Computed values

hybrid DFT (HSE06) predicts that substitutional nitrogen (N_O) near the interface in an amorphous HfO$_{2}$-on-In$_{3}$GaZn$_{2}$O$_{8}$ stack, both layers amorphous (6.4 Å into the amorphous In3GaZn2O8 from interface 1) (remark: one site in one model; one charge is only metastable; the glass itself may hold the carrier; includes a wider rearrangement of the stack; this method missed its lab check) has a thermodynamic transition level ε(+2/+1) relative to the valence band maximum of amorphous In$_{3}$GaZn$_{2}$O$_{8}$ of 2.42 eV.